Simulation summary

Compound; Symmetry; Theory; Density of states at the Fermi level [per eV per atom]
In₅Pb₃; P4/mmm, tetragonal; DFT-r2SCAN; 0.51